Computed values

r2SCAN+rVV10 gives Br adsorbed on clean Rh(111), coverage 8.0 nm⁻² (surface unit cell of 0.75 nm²) (remark: from a provisional projection; r2SCAN+rVV10's magnetism here may be an artefact) a back-bond strength as mean ICOHP before modification, Rh–Rh bonds that stay intact at surface Rh bonding to 1 added Br of -1.27 eV and a final-state average ICOHP of the unbroken back bonds to Rh of surface Rh atoms having 1 added Br neighbors of -1.20 eV. rev-vdW-DF2 gives an ordered monolayer of the phosphonic acid C6H6F9O3P (R-PO(OH)2 → RPO3H* + ½ H2, R = 1H,1H,2H,2H-perfluorohexyl) on clean Cu(100) (molecules packed at 2.63 per nm², 1 to a cell) (remark: this kind of calculation missed its lab check; such changes were mostly too negative) a work function shift ΔΦ on coating of -0.67 eV. PBEsol on HSE06 geometries gives F on O's site next to a vacancy of O in ZrSiO4 (I41/amd) (charge -2, spin 1/2, about Cs symmetry, nucleus: Zr with 6 O at 2.11 to 2.33 Å and 1 F at 2.26 Å, 3.38 Å from the atom with the most spin) (remark: not checked against measurements) a quadrupolar coupling constant of ⁹¹Zr of -29.4 MHz. r2SCAN+rVV10 predicts that a C atom (in C5HF4O2; bonded to 2 C and O, and to Ti of the surface) of reacted hexafluoroacetylacetone (enol) (split into C5HF4O2 (on Ti), 2 × F (on Ti) and H (on Ti)) on clean Ti(0001) (at a coverage of 0.84/nm²) (remark: other products may be lower) has a shortest C–C bond length of 1.34 angstrom, a max. C-C bond distance of 1.48 angstrom, a C-O bond distance of 1.39 angstrom, an adsorbate–substrate bond distance d(C–Ti) of 2.42 angstrom and a vertical distance above the highest heavy atom of the adsorbate-free surface of 2.3 angstrom. rev-vdW-DF2//r2SCAN+rVV10 gives adsorption structure of C₂H₂ on bare, non-hydroxylated m-HfO₂(1̄11) (undissociated, 0.76 molecules/nm²) an electronic adsorption energy ΔE_ads, exothermic negative of -1.02 eV. r2SCAN+rVV10 gives the initially bare β-Si₃N₄(101̄0) surface at an adsorbed H coverage of 6.0 nm⁻² (surface unit cell of 1.32 nm²) (remark: a rebuilt layer, which a real surface needn't reach) a broken back-bond count per simulation cell of 3. RPBE//rev-vdW-DF2 gives the reaction BH2OC(CH3)(CHC(CH3)(O))* → BHOC(CH3)(CHC(CH3)(O))* + H* on Ru(10-15) (remark: a lower, chelated state may have been missed) an E_a from the adsorbed reactant of 0.06 eV. HSE06 hybrid DFT predicts that defect complex of an oxygen vacancy and an added hydrogen atom near the a-HfO₂/a-Al₂O₃ heterointerface (at a depth of 5.5 Å in amorphous HfO₂ from interface 1) (remark: one site in one model; a metastable level; the passivant doesn't stay bonded at the defect; includes a wider rearrangement of the stack; an unsure charge correction; its depth differs with its charge; this method missed its lab check) has a defect level (+3/+2) above E_V of a-HfO₂ of 4.42 eV. rev-vdW-DF2//r2SCAN+rVV10 gives the reaction O-Zr(NEtMe)3* + H2S → O-Zr(NEtMe)2(SH)* + HNEtMe (co-reactant's ligand exchange; following O-H* + Zr(NEtMe)4 → O-Zr(NEtMe)3* + HNEtMe; the grafted Zr is bonded to one O and one OH of the surface) on α-cristobalite SiO₂(101) slab with 4.9 single Si–OH groups per square nanometer of surface (1.63 nm² surface cell) (remark: r2SCAN+rVV10 missed its lab check on barriers) an E_a, measured from an intermediate of 0.50 eV, a barrier height measured from the separated reactants of -0.16 eV, a reverse energy barrier starting from an intermediate of 1.16 eV and an overall barrier for reaction and desorption, taken as the largest uphill energy difference from any earlier to any later state of 1.13 eV. HSE06 hybrid DFT predicts that N-decorated O vacancy near the interface of amorphous HfO₂ on amorphous SiO₂ (interface model 2) (at a depth of 1.0 Å in amorphous HfO₂ from interface 1) (remark: one site in one model; a metastable level; includes a wider rearrangement of the stack; this method missed its lab check) has a defect level (+3/+2) above E_V of a-HfO₂ of 1.88 eV. r2SCAN meta-GGA predicts that an O atom (bonded to 4 In; 3.74 Å from the defect) at an O vacancy (charge 0; the missing O was bonded to 3 In; nearest metals In at 1.6 Å, In at 2.2 Å, In at 2.6 Å, In at 2.8 Å and Ga at 3.0 Å) in amorphous In-Ga mixed oxide with a molar In-to-Ga ratio of 3:1 (remark: such values missed their lab check; a learned potential made the glass) has a C_Q (e²qQ/h) of ¹⁷O of 2.49 MHz and an EFG asymmetry parameter η of 0.08. r2SCAN+rVV10 gives Ga/Lu co-substituted wurtzite AlN with cation-site fractions of 12.5% Ga and 12.5% Lu (zero stress, single Al₃₆Ga₆Lu₆N₄₈ SQS, homogeneous polarization switching via the nonpolar h-BN-like phase) a cell volume per cation at the saddle point of 21.14 Å^3, a (c/a)_TS of 1.273 and a calculated E_gap (at the transition state) of 3.0 eV. r2SCAN ΔSCF on r2SCAN+rVV10 geometries gives a Cl atom (bonded to 3 Ta of the surface; one of 2 alike) of the adsorbed product of the step WCl4* → WCl3* + Cl* (earlier: WCl5 dissociates at its bond to Cl) on clean Ta(110) (at a coverage of 0.81/nm²) (remark: not checked against measurements; the product may have lower forms) a Cl 2p3/2 BE shift (after adding the work function of the surface without adsorbates, reference: Cl attached to H in HCl vapor) of -2.80 eV, a Cl 2p3/2 BE shift, initial-state part (adsorbate-free surface WF added, reference: Cl bonded to H in gas-phase HCl) of 1.43 eV and an electronic relaxation part of the work-function-corrected chlorine 2p3/2 XPS shift vs. Cl attached to H in HCl vapour (Φ of the adsorbate-free surface added) of -4.23 eV. r2SCAN meta-GGA predicts that an O atom (bonded to 2 Ga and 1 Zn; 3.41 Å from the defect) at an O vacancy (charge 0; the missing O was bonded to 3 Ga; nearest metals Ga at 1.4 Å, Ga at 1.9 Å, Ga at 2.7 Å, Zn at 3.2 Å and Ga at 3.5 Å) in amorphous Ga-Zn oxide (Ga:Zn = 2:1) (remark: such values missed their lab check; a learned potential made the glass) has a C_Q (e²qQ/h) of ¹⁷O of 5.08 MHz and an EFG asymmetry parameter η of 0.62. RPBE//rev-vdW-DF2 predicts that SiH3SiH2SiH2 adsorbed on Si-terminated TaSi2(10-12) precovered with 9.2 Cl per nm² (1.53 nm² cell) (remark: the same calculation in rev-vdW-DF2 missed its lab check on clean surfaces; the surface itself rearranges; the layer rearranges into a higher form than its reference, and a lower one may exist; the layer has a lower arrangement that the search missed; may include a further rebuilding of the surface; the layer is metastable) has a formation energy ΔE_f with respect to gaseous SiH₄ and H₂ of 2.33 eV. PBEsol on HSE06 geometries predicts that the H–Al complex (Hᵢ–Al_Zr) in monoclinic ZrO₂ (defect charge -1, electron spin 1/2, point symmetry ~C1) (remark: this charge is never the stable one) has a net unpaired spin on all aluminum atoms combined of 0.00 electrons, a net unpaired spin on all hydrogen atoms combined of 0.01 electrons, a net unpaired spin on all oxygen atoms combined of 0.31 electrons and a net unpaired spin on all zirconium atoms combined of 0.69 electrons.